Computed values

According to PBEsol, interstitial O at the asymmetric 77° grain boundary (9 -5 -4 -3)/(-3 8 -5 -7) in hcp Ru (site ranked 110 of 116 from the most stable by a learned potential, 1.09 solute atoms per nm²) (remark: not checked against measurements) has a segregation energy from its most stable site in bulk Ru (negative if bound) of -0.07 eV.